First-principles data

When an O vacancy with added 2 H near the interface of amorphous Al2O3 on amorphous InGaZnO4 (0.4 Å into the amorphous Al2O3 from interface 2) is calculated with r2SCAN (remark: one site in one model; includes a wider rearrangement of the stack; an unsure charge correction; a lower structure may be missing; the passivant doesn't stay bonded at the defect; not checked against measurements), the binding energy of 2 H atoms relative to separate interstitials 5.2 Å into amorphous Al2O3 (positive if bound), Fermi level at the amorphous InGaZnO4 valence-band edge is 0.04 eV, the binding energy (positive if bound) relative to 2 separate atoms of interstitial H 5.2 Å into the amorphous Al2O3, Fermi level at mid-gap of amorphous InGaZnO4 is 0.04 eV and the E_bind (>0 if bound) with respect to 2 separate H_i at 5.2 Å inside a-Al2O3, EF at the a-InGaZnO4 conduction-band minimum is 0.04 eV.